{"formula": "Re at the coincidence-site interface joining Mo(110) to TiN(001)", "case": "most stable site, one solute atom per 0.84 nm², matched at 12:10 surface cells, rotated by 26.2°, TiN strained by -1.9% and -4.1%", "xc": "DFT-r2SCAN", "remark": "an idealized interface, with no sites tried inside the TiN", "shortest Re-Mo distance from the solute [Å]": 2.57, "Bader charge on the Re solute atom [e]": -0.80, "Voronoi volume of the Re solute [Å3]": 15.7}
{"formula": "Re solute atom in the [001]-tilt Σ5 (310) symmetric grain boundary of bcc Mo", "case": "most stable site, one solute atom per 0.78 nm²", "xc": "DFT-r2SCAN", "shortest Re-Mo distance from the solute [Å]": 2.53, "Bader charge on the Re solute atom [e]": -0.74, "Voronoi volume of the Re solute [Å3]": 16.2}